Ba2BiScO6 (Fm-3m)
functional: DFT (r2SCAN)
electronic permittivity: 4.64
ionic permittivity: 22.2
refractive index: 2.15
birefringence: 0.000
reflectance below the gap: 0.134
electronic polarisability: 19.3 Å³ per formula unit

Cu3VO4 (I-42m)
functional: DFT (r2SCAN)
remark: has imaginary modes
electronic permittivity: 10.0
refractive index: 3.17
birefringence: 0.085
reflectance below the gap: 0.271
electronic polarisability: 16.5 Å³ per formula unit
highest polar longitudinal frequency: 754 cm-1

nowackiite (Cu₆Zn₃As₄S₁₂)
functional: hybrid DFT (HSE06)
electronic permittivity: 7.75
refractive index: 2.78
birefringence: 0.033
reflectance below the gap: 0.222
electronic polarisability: 78.7 Å³ per formula unit

monoclinic Ba₂SrCaSe₄ (#10)
functional: hybrid DFT (HSE06)
electronic permittivity: 4.80
refractive index: 2.19
birefringence: 0.011
reflectance below the gap: 0.139
electronic polarisability: 34.1 Å³ per formula unit

monoclinic Pb₂PdBr₆ (#14)
functional: r²SCAN and r²SCAN+rVV10
electronic permittivity: 6.29
ionic permittivity: 20.2
refractive index: 2.51
birefringence: 0.126
reflectance below the gap: 0.185
electronic polarisability: 39.8 Å³ per formula unit

tetragonal hafnium germanate (#141)
functional: hybrid DFT (HSE06)
electronic permittivity: 3.77
refractive index: 1.94
birefringence: 0.101
reflectance below the gap: 0.103
electronic polarisability: 7.98 Å³ per formula unit

triclinic AgPd₂AuF₈ (#2)
functional: hybrid DFT (HSE06)
electronic permittivity: 4.59
refractive index: 2.14
birefringence: 0.707
reflectance below the gap: 0.132
electronic polarisability: 21.5 Å³ per formula unit

Bi3AuO6 (P2/m)
functional: DFT (r2SCAN)
electronic permittivity: 6.37
ionic permittivity: 42.9
refractive index: 2.52
birefringence: 0.220
reflectance below the gap: 0.187
electronic polarisability: 23.7 Å³ per formula unit

Mn3In2F8 (C2/m)
functional: r²SCAN+U+rVV10 and HSE06
electronic permittivity: 2.77
ionic permittivity: 4.90
refractive index: 1.66
birefringence: 0.079
reflectance below the gap: 0.062
electronic polarisability: 20.5 Å³ per formula unit

monoclinic Ag₂ZrF₇ (#15)
functional: r²SCAN and HSE06
electronic permittivity: 5.51
ionic permittivity: 10.0
refractive index: 2.35
birefringence: 1.574
reflectance below the gap: 0.162
electronic polarisability: 17.2 Å³ per formula unit

monoclinic CsVHP₃O₁₀ (#15)
functional: hybrid DFT (HSE06)
electronic permittivity: 2.57
refractive index: 1.60
birefringence: 0.051
reflectance below the gap: 0.054
electronic polarisability: 18.5 Å³ per formula unit

Zn(AsF6)2 (P-1)
functional: hybrid DFT (HSE06)
electronic permittivity: 2.12
refractive index: 1.46
birefringence: 0.010
reflectance below the gap: 0.035
electronic polarisability: 11.4 Å³ per formula unit

Sr2MgH6 (P-3m1)
functional: DFT (r2SCAN)
remark: has imaginary modes
electronic permittivity: 4.26
refractive index: 2.07
birefringence: 0.017
reflectance below the gap: 0.121
electronic polarisability: 13.5 Å³ per formula unit
highest polar longitudinal frequency: 1255 cm-1

trigonal LaFeIrO₆ (#149)
functional: r²SCAN+U and HSE06
electronic permittivity: 6.21
ionic permittivity: 24.0
refractive index: 2.49
birefringence: 0.409
reflectance below the gap: 0.182
electronic polarisability: 18.2 Å³ per formula unit

AuCrF6 (R-3)
functional: hybrid DFT (HSE06)
electronic permittivity: 4.18
refractive index: 2.04
birefringence: 0.105
reflectance below the gap: 0.118
electronic polarisability: 12.3 Å³ per formula unit

tetragonal AgBiF₄ (#123)
functional: DFT (r2SCAN)
electronic permittivity: 3.14
ionic permittivity: 49.8
refractive index: 1.77
birefringence: 0.055
reflectance below the gap: 0.078
electronic polarisability: 9.06 Å³ per formula unit

orthorhombic (H₃O)CdCl₃ (#62)
functional: r²SCAN and r²SCAN+rVV10
electronic permittivity: 2.92
ionic permittivity: 4.42
refractive index: 1.71
birefringence: 0.081
reflectance below the gap: 0.069
electronic polarisability: 12.3 Å³ per formula unit

monoclinic Cu₂HfSe₃ (#12)
functional: DFT (r2SCAN)
electronic permittivity: 9.62
ionic permittivity: 5.00
refractive index: 3.10
birefringence: 0.399
reflectance below the gap: 0.263
electronic polarisability: 22.2 Å³ per formula unit

wurtzite-stannite CZGeS
functional: hybrid DFT (HSE06)
electronic permittivity: 6.56
refractive index: 2.56
birefringence: 0.104
reflectance below the gap: 0.192
electronic polarisability: 23.0 Å³ per formula unit
experiment: Cu2ZnGeS4 (phase not stated): electronic permittivity = 6.3 (Sellmeier extrapolation to infinite wavelength, spectroscopic ellipsometry), refractive index = 2.65 (at 886 nm, at photon energy 1.4 eV)

trigonal BaGeTeO₆ (#149)
functional: DFT (r2SCAN)
electronic permittivity: 3.24
ionic permittivity: 6.45
refractive index: 1.80
birefringence: 0.113
reflectance below the gap: 0.082
electronic polarisability: 13.5 Å³ per formula unit

O3-NaRhO₂
functional: hybrid DFT (HSE06)
electronic permittivity: 4.99
refractive index: 2.23
birefringence: 0.645
reflectance below the gap: 0.145
electronic polarisability: 5.85 Å³ per formula unit

orthorhombic Sr₅Al₂F₁₆ (#68)
functional: DFT (r2SCAN)
remark: has imaginary modes
electronic permittivity: 2.09
ionic permittivity: 5.71
refractive index: 1.45
birefringence: 0.010
reflectance below the gap: 0.033
electronic polarisability: 20.9 Å³ per formula unit

brownmillerite Sr₂In₂O₅ (#46)
functional: DFT (r2SCAN)
electronic permittivity: 3.86
ionic permittivity: 9.07
refractive index: 1.97
birefringence: 0.040
reflectance below the gap: 0.106
electronic polarisability: 16.4 Å³ per formula unit

tetragonal Cu₂InAlS₄ (#121)
functional: DFT (r2SCAN)
electronic permittivity: 6.86
ionic permittivity: 2.59
refractive index: 2.62
birefringence: 0.033
reflectance below the gap: 0.200
electronic polarisability: 24.9 Å³ per formula unit